At the DFT (r2SCAN) level, Zr5ZnSb2 [I4/mcm] shows a computed band gap with SOC of 0.00 eV.

According to DFT (r2SCAN), MoNiPt6 [P4/mmm, #123] has a computed band gap with SOC of 0.00 eV.

At the DFT (r2SCAN) level, Mn2TaGa [P4/mmm, #123] shows a computed band gap with SOC of 0.00 eV.

According to DFT (r2SCAN), Pd3HgH [Pm-3m, #221] has a computed band gap with SOC of 0.00 eV.

According to DFT (r2SCAN), SrPt2Al3 [C2/m, #12] has a computed band gap with SOC of 0.00 eV.

At the DFT (r2SCAN) level, Hf4Cu2O [Fd-3m, #227] shows a computed band gap with SOC of 0.00 eV.

According to hybrid DFT (HSE06), Sr4Au2O [I4/mmm, #139] has a computed band gap with SOC of 0.00 eV.

According to DFT (r2SCAN), Cr5Ta3N4 [P4mm] has a computed band gap with SOC of 0.00 eV.

According to DFT (r2SCAN), La3Cu2Au4 [C2/m, #12] has a computed band gap with SOC of 0.00 eV.

At the hybrid DFT (HSE06) level, Ca2PdSb2 [C2/m, #12] shows a computed band gap with SOC of 0.00 eV.

According to hybrid DFT (HSE06), Sn6Te3Se2S [C2/m, #12] has a computed band gap with SOC of 0.08 eV.

At the r2SCAN+rVV10 level, Sr3Pd2Bi4 [C2/m, #12] shows a computed band gap with SOC of 0.00 eV.

At the DFT (r2SCAN) level, ScCmO3 [Pnma] shows a computed band gap with SOC of 3.43 eV.

According to hybrid DFT (HSE06), CaPdAuBi [F-43m, #216] has a computed band gap with SOC of 0.00 eV.

According to DFT (r2SCAN), Sc2Bi [I4/mmm, #139] has a computed band gap with SOC of 0.00 eV.

According to hybrid DFT (HSE06), WC-type HfS has a computed band gap with SOC of 0.00 eV.

At the DFT (r2SCAN) level, Cs2HoNp3O12 [R-3m, #166] (remark: 4f levels left out) shows a computed band gap with SOC of 0.00 eV.

According to hybrid DFT (HSE06), CaIn2SnTe4 [P2/m] has a computed band gap with SOC of 0.00 eV.

At the hybrid DFT (HSE06) level, Pd7Te4 [P21212, #18] shows a computed band gap with SOC of 0.00 eV.

According to DFT (r2SCAN), Lu2Ir3Si5 [Ibam, #72] has a computed band gap with SOC of 0.00 eV.

According to DFT (r2SCAN), Ta4NiP [I422] has a computed band gap with SOC of 0.00 eV.

According to r2SCAN+rVV10, LiTa2Te4 [C2/m, #12] has a computed band gap with SOC of 0.00 eV.

At the DFT (r2SCAN) level, Zr2TaGe2 [P4/mbm, #127] shows a computed band gap with SOC of 0.00 eV.

According to r2SCAN+rVV10, SnBi [P4/nmm, #129] has a computed band gap with SOC of 0.00 eV.